[DFT-PBEsol] tetragonal Ag4Cl2IBr (I-4, #82) (remark: doubtful): mean electronic relative permittivity = 4.781, long-wavelength refractive index (mean over directions) = 2.187
[PBEsol+D3(BJ)] orthorhombic CaO3 (Aea2, #41): mean electronic relative permittivity = 3.208, long-wavelength refractive index (mean over directions) = 1.791
[DFT-PBEsol] monoclinic Sr2Te3Se3 (Cm, #8) (remark: doubtful): mean electronic relative permittivity = 16.53, long-wavelength refractive index (mean over directions) = 4.066
[DFT-PBEsol] hexagonal MgHgI2 (P63/mmc, #194): mean electronic relative permittivity = 3.853, long-wavelength refractive index (mean over directions) = 1.963
[r2SCAN+D3(BJ)] monoclinic Na2YScSe4 (P2/m, #10): mean electronic relative permittivity = 5.889, long-wavelength refractive index (mean over directions) = 2.427
[DFT-r2SCAN] calcite-type scandium orthoborate: mean electronic relative permittivity = 3.626, long-wavelength refractive index (mean over directions) = 1.904, birefringence (extraordinary less ordinary index) = -0.083 [experiment: refractive index 1.78 (calcite type, along c)]
[DFT-PBEsol] orthorhombic K4Li2AlGaP4 (I222, #23): mean electronic relative permittivity = 6.356, long-wavelength refractive index (mean over directions) = 2.521
[EV93] rhombohedral YSiO (R-3m, #166) (remark: doubtful): mean electronic relative permittivity = 9.546, long-wavelength refractive index (mean over directions) = 3.090
[HLE16] Tl2ZnF4 (I4/mmm): mean electronic relative permittivity = 2.558, long-wavelength refractive index (mean over directions) = 1.599, birefringence (extraordinary less ordinary index) = -0.011